| Crystal | Space group | System | Functional | Remark | Result |
|---|---|---|---|---|---|
| Mg2 S6 Se1 Zn5 | R3m | Cu(Zn) (site 5 of 5), 1 out of 15 | MACE-MPA-0 (machine-learned potential) | - | substitution energy 1.58 eV |
| Zr-Zn-In compound Zr3ZnIn2 | P4/mmm | O(i)^{×}, 24-atom host supercell | DFT (PBEsol) | - | density of states within about 0.4 eV of the Fermi level 0.658 states/eV per atom |
| double perovskite LiLa2ReO6 | - | V(Re)^{×}, 40-atom host supercell | DFT (PBEsol) | doubtful: the moment doesn't fit the electron count, so bands are partly filled on this k-mesh | density of states within about 0.4 eV of the Fermi level 0.400 states/eV per atom; spin polarisation near the Fermi level 14.12 %; net spin moment of the cell 0.846 μB; largest spin moment on one atom 0.146 μB |
| O1 Sb1 Se1 | C2 | isolated sheet, 4 layers thick | HSE06+D3(BJ) | - | theoretical smallest direct gap 1.876 eV |